{"formula": "metathesis reaction SnCl₂ + BBr₃ → SnBrCl + BBr₂Cl in the gas phase", "xc": "CCSD(T)//ωB97X-D3(BJ)", "remark": "not checked against measurements", "reaction enthalpy at 298 K [kJ/mol]": -20.3}
{"formula": "baddeleyite-type HfO₂", "case": "Lu_Hf–Lu_Hf complex, net spin 1 μB at charge -1 and 0 μB at charge -2, in a metastable form at charge -1", "xc": "r2SCAN + one-dimensional multiphonon theory with HSE06 coupling", "remark": "one charge is never the lowest (negative U); the pair isn't bound at some charges; the host also self-traps holes; from an extrapolated curve; near or past the s-wave limit, so it only shows fast capture; such values missed their lab check badly, and real capture can be far faster", "direct multiphonon capture cross-section at 300 K (hole capture at charge -2) [cm²]": 4.9e-13}
{"formula": "α-cristobalite SiO₂(101) slab with 4.9 single Si–OH groups per square nanometer of surface", "case": "reaction O-GaMe2* + iPrOH → O-GaMe(OiPr)* + CH4 (co-reactant's ligand exchange; following O-H* + GaMe3 → O-GaMe2* + CH4; the grafted Ga is bonded to one O and one OH of the surface), 1.63 nm² cell", "xc": "HSE06-D3(BJ)//r2SCAN+rVV10", "remark": "r2SCAN+rVV10 missed its lab check on barriers", "activation barrier (from the adsorbed state) [eV]": 1.26, "transition-state energy (relative to the separated reactants) [eV]": 0.24, "reverse barrier (from the adsorbed products) [eV]": 1.14}
{"formula": "quartz-type GeO₂", "case": "Si_Ge–F_O complex, charge +1, C1 symmetry, local vibrational mode: the highest of 9", "xc": "r2SCAN", "remark": "its lab check passed, but had no case like this; may lie within the host's longitudinal optical band", "isotope shift of the harmonic wavenumber (³⁰Si in place of ²⁸Si at the defect's Si) [cm-1]": -8.1}
{"formula": "amorphous indium gallium zinc oxide with an atomic ratio of In:Ga:Zn = 2:3:1", "case": "O atom (bonded to 3 Ga at 1.85 to 1.92 Å), defect-free, quenched sample 7", "xc": "LAK on r2SCAN geometries", "remark": "such values missed their lab check; a learned potential made the glass", "quadrupole coupling C_Q of ¹⁷O [MHz]": 5.80}
{"formula": "orthorhombic TiSi", "sg": "Pnma", "case": "point defect K_Si", "xc": "PBEsol on r2SCAN geometries", "remark": "not checked against measurements", "solution energy (against bulk K and bulk Si) [eV]": 6.81}
{"formula": "one Ar atom on free-standing monolayer H-phase MoSe₂ with a single Se → O substitution in the upper Se layer", "case": "in its physisorption well on the way out below", "xc": "r2SCAN+rVV10", "height above the sheet's mid-plane [Å]": -4.94, "lateral distance from the defect's centre [Å]": 2.27, "Bader charge of Ar [e]": -0.01, "shortest distance from the guest Ar to the sheet's Se [Å]": 3.83, "largest displacement of an atom of the sheet [Å]": 0.00, "net spin moment [μB]": 0.00}
{"formula": "F-43m phase of GaP with S-for-P substitution at 6.25% of the P positions (doping level 1.5×10²¹ cm⁻³)", "case": "periodic array of neutral dopants, at the undoped r2SCAN lattice, no spin-orbit coupling", "xc": "HSE06 on r2SCAN geometries", "remark": "not checked against measurements", "shift of the valence band edge on doping (aligned at the host's cores) [eV]": -0.134, "spectral weight kept by the valence band edge [%]": 96, "share of the valence band edge on S [%]": 2.5, "shift of the conduction band edge on doping (aligned at the host's cores) [eV]": -0.152, "spectral weight kept by the conduction band edge [%]": 80, "share of the conduction band edge on S [%]": 6.2}
{"formula": "decomposition of surface-bound OC(O)CFO to surface-bound CFC(O)O and oxygen adatom on Ir(100)", "xc": "RPBE//rev-vdW-DF2", "remark": "not checked against measurements", "reaction energy (each species adsorbed separately) [eV]": 0.12}
{"formula": "hexagonal SiC", "sg": "P6₃mc", "case": "He interstitial at the C-core 90° basal Shockley partial dislocation, 4H polytype, Burgers vector 1/3⟨1-100⟩, line along ⟨11-20⟩, glide plane (0001), core structure: glide set, with the double-period reconstruction, one defect per 12.3 Å of line", "xc": "HSE06 on r2SCAN geometries", "remark": "the same calculation in r2SCAN missed its lab check in Si", "binding energy to the dislocation (positive if they attract, Fermi level 0.49 eV above the valence band) [eV]": 0.61, "binding energy to the dislocation (positive if they attract, Fermi level 2.91 eV above the valence band) [eV]": 0.61}
{"formula": "reactant complex of the gas-phase abstraction Rh(EtCp)(cod) + OH → Rh(cyclo[C(CH2CH2)CHCHCHCH])(cod) + H2O", "case": "doublet; cod: 1,5-cyclooctadiene", "xc": "r2SCAN-D4//ωB97X-D3(BJ)", "remark": "not checked against measurements", "enthalpy at 298 K relative to the separated reactants [kJ/mol]": -83.3}
{"formula": "HNMe2 adsorbed on bare monoclinic ZrO2(001)", "case": "coverage 0.93 per nm², intact", "xc": "r2SCAN+rVV10", "remark": "the surface is metastable, as it has a lower form", "shortest bond from adsorbate N to surface Zr [Å]": 2.36, "largest change in C-N bond length on adsorption [Å]": 0.026}
{"formula": "m-phase HfO₂ (P21/c) containing calcium at 3.12% and tungsten at 3.12% of all cations", "case": "stress-free, one quasi-random Hf30CaWO64 cell", "xc": "LDA", "remark": "not checked against measurements", "calculated band gap (counting any defect levels) [eV]": 2.30}
{"formula": "H₂S/zb-ZnS(110) (one molecule per top-layer Zn, 1/3 dissociated into SH and H)", "case": "band of the free S-H stretch of hydrogen-bonded SH2 bonded to Zn (mixed with the S-H stretch of SH bonded to Zn; one mode per cell), 1.2 nm² cell", "xc": "r2SCAN+rVV10", "remark": "not checked against measurements", "infrared intensity (per cell, field normal to the surface) [km/mol]": 0.0}
{"formula": "interfacial In dangling bond backed by two P and one O, with F added, in HfO₂ on In-terminated InP(001)", "case": "1.0 Å into the InP from interface 2, the lower cation-terminated (001) face of InP against HfO2", "xc": "HISS", "remark": "one site in one model; the site was built around H, so may be tight; a lower structure may be missing; not checked against measurements", "binding energy (positive if bound) relative to a free F atom (Fermi level at the CBM of InP) [eV]": 4.63}
{"formula": "Al-site Zr near the a-ZrO₂/a-Al₂O₃ interface", "case": "0.8 Å into the amorphous Al2O3 from interface 1, at a site bonded to 5 O", "xc": "HISS", "remark": "one site in one model; includes a wider rearrangement of the stack; not converged with the cell's size; the same calculation in HSE06 missed its lab check", "transition level above valence band of amorphous ZrO2 (+1/0) [eV]": 4.84, "transition level above valence band of amorphous ZrO2 (0/-1) [eV]": 5.21}
{"formula": "Al-site Zn near the a-Al₂O₃/a-In₃GaZn₂O₈ interface", "case": "5.2 Å into the amorphous Al2O3 from interface 1, at a site bonded to 5 O", "xc": "HISS", "remark": "one site in one model; shallow levels aren't counted", "stable charge with the Fermi level at the VBM of amorphous In3GaZn2O8 [e]": 0.00, "stable charge with the Fermi level at the CBM of amorphous In3GaZn2O8 [e]": -1}
{"formula": "hexagonal MoC", "sg": "P6̄m2", "case": "Li dissolved, rich limits set by the pure elements or spontaneous vacancies, ignoring other compounds", "xc": "RPBE on r2SCAN geometries", "remark": "not checked against measurements", "equilibrium activation energy of diffusion as an interstitial, from its most stable site (Mo-rich) [eV]": 3.51, "equilibrium activation energy of diffusion as an interstitial, from its most stable site (C-rich) [eV]": 3.51}
{"formula": "amorphous indium gallium zinc oxide with an atomic ratio of In:Ga:Zn = 1:1:4", "case": "O atom (bonded to 1 In and 2 Zn; 3.01 Å from the defect) at an O vacancy (charge 0; the missing O was bonded to 1 In, 1 Ga and 2 Zn; nearest metals Ga at 1.6 Å, Zn at 1.7 Å, In at 2.1 Å, Zn at 2.6 Å and Ga at 3.3 Å)", "xc": "HSE06 on r2SCAN geometries", "remark": "such values missed their lab check; a learned potential made the glass", "quadrupole coupling C_Q of ¹⁷O [MHz]": 5.85}
{"formula": "β-Si3N4", "sg": "P63/m", "case": "Hf on Si's site next to Si on N's site, charge 0, spin 1/2, on the N site with 3 Si at a mean 1.74 Å, about C1 symmetry, nucleus: Hf with 4 N at 2.02 to 2.83 Å, part of the defect, 2.68 Å from the atom with the most spin", "xc": "DD-PBE0 on HSE06 geometries", "net spin on the atom (in its Voronoi cell) [electrons]": 0.202}
{"formula": "bulk diffusion of Mg in Al", "xc": "r2SCAN", "remark": "this method missed its lab check", "migration barrier of the pair of substitutional Mg and a vacancy on Al sites [eV]": 0.72}
{"formula": "a single Ti adatom on Ag(111) under 1.5% of biaxial tension", "xc": "transition-state theory on RPBE with r2SCAN+rVV10's prefactor", "remark": "not checked against measurements; only a scale, as the barrier is under 3 kT", "rate per path of hopping in the easiest direction (25 °C) [s⁻¹]": 9.5e+11, "rate per path of hopping in the easiest direction (100 °C) [s⁻¹]": 1.1e+12, "rate per path of hopping in the easiest direction (250 °C) [s⁻¹]": 1.2e+12, "rate per path of hopping in the easiest direction (400 °C) [s⁻¹]": 1.3e+12}
{"formula": "aqueous conversion of [CrO3(H3PO4)] (tetrahedral, singlet, ligand bound by 1 phosphoryl O, protonated at phosphoryl O ×3) to [CrO2(H2PO4)(OH)] (tetrahedral, singlet, ligand bound by 1 phosphoryl O, protonated at phosphoryl O ×2)", "case": "balanced by liquid water; ligand, in any protonation state: phosphate", "xc": "LC-ωPBE-D3(BJ)/SMD//B3LYP-D4 with no outer waters", "remark": "not checked against measurements", "standard Gibbs energy change at 25 °C [kJ/mol]": 8.3}
{"formula": "orthorhombic LiRh₃", "sg": "Imm2", "xc": "r2SCAN", "remark": "not checked against measurements", "share of the Fermi surface area (open sheets) [%]": 78, "share of the Fermi surface area (closed hole pockets) [%]": 17, "share of the Fermi surface area (closed electron pockets) [%]": 5}
{"formula": "O vacancy with added S near the amorphous SiO₂/amorphous InGaZnO₄ interface", "case": "1.6 Å into the amorphous SiO2 from interface 1", "xc": "HISS", "remark": "one site in one model; shallow levels aren't counted", "stable charge with the Fermi level at the VBM of amorphous InGaZnO4 [e]": 2, "stable charge with the Fermi level at the CBM of amorphous InGaZnO4 [e]": 0.00}
{"formula": "monoclinic Ga₂O₃", "case": "S_O–S_O complex, charge +1, spin 1/2, on the O site with 3 Ga at a mean 1.91 Å and the O site with 3 Ga at a mean 1.91 Å, about Ci symmetry, nucleus: S with 3 Ga at 2.22 to 2.36 Å and 1 S at 2.44 Å, part of the defect and with the most spin, mean of 2 alike", "xc": "HSE06", "remark": "this charge is never the stable one; the isotropic part lacks core polarization", "isotropic ³³S hyperfine coupling a [MHz]": 116, "axial ³³S hyperfine coupling b (A∥ = a + 2b) [MHz]": 37.7}
{"formula": "cubic Rh", "sg": "Fm3̄m", "case": "interstitial O paired with Cl substituting for Rh, 108-site supercell, 3.10 Å apart, sharing no host neighbours, O beside 4 Rh", "xc": "r2SCAN", "shortest O-Rh distance [Å]": 1.91}
{"formula": "amorphous oxide of In and Ga in the atomic ratio 1:5", "case": "O atom (bonded to 1 In and 2 Ga; 2.92 Å from the defect) at an O vacancy with one H 4.1 Å away (charge +1; as H on metal; the missing O was bonded to 3 Ga; the metals nearest to the vacant site are Ga at 2.2 Å, Ga at 2.6 Å, Ga at 2.9 Å, Ga at 3.1 Å and Ga at 3.1 Å)", "xc": "r2SCAN", "remark": "not checked against measurements; a learned potential made the glass; without the cell's charged background, about 0.2 eV higher per unit of positive charge; with the core hole its sign may differ", "initial-state O 1s binding-energy shift (relative to its element's mean in the defect-free film) [eV]": 0.33, "initial-state O 1s binding-energy shift (relative to the same atom without the defect) [eV]": 0.14}
{"formula": "gaseous Co(CO)2(NO)(SMe2)", "case": "name: dicarbonyl(dimethyl sulfide)(nitrosyl)cobalt", "xc": "PBE0-D3(BJ)//ωB97X-D3(BJ)", "remark": "not checked against measurements; the double hybrid and the other functionals disagree", "vertical ionization energy [eV]": 7.40}
{"formula": "amorphous Ti₆₀C₁₅N₂₅ (a-Ti₆₀C₁₅N₂₅)", "case": "melt-quenched", "xc": "PBEsol", "remark": "some light atoms bonded to each other; not fully relaxed; a learned potential made the glass", "typical distance from C to the nearest C [Å]": 3.06, "typical distance from C to the nearest N [Å]": 2.83, "typical distance from C to the nearest Ti [Å]": 2.07, "typical distance from N to the nearest N [Å]": 2.80, "typical distance from N to the nearest Ti [Å]": 1.98, "typical distance from Ti to the nearest Ti [Å]": 2.69}
{"formula": "Si vacancy near the interface of a pseudomorphic Ge layer grown on Si(001)", "case": "3.4 Å into the Si from interface 1, at a site bonded to 4 Si", "xc": "HSE06", "remark": "one site in one model; the defect moves or rebonds away from this site; this method missed its lab check", "isotropic Si-29 hyperfine coupling of the atom with the most spin (charge state -1) [MHz]": -305.7}
{"formula": "the aqueous cleavage of the Si-H bond of SiH2(NH2)-H (a cluster model of hydrogen-rich nitride or polysilazane) by OH⁻", "case": "3 further explicit waters, etchant at 1 mol/L, associative path", "xc": "PBE0-D3(BJ)/SMD//B3LYP-D4", "remark": "this method missed its lab check", "Gibbs energy barrier at 25 °C (largest rise from the reactants or any minimum reached first) [kJ/mol]": 44.7, "log10 of the Eyring rate per bond in s⁻¹ (25 °C, 1 mol/L of etchant)": 5.0}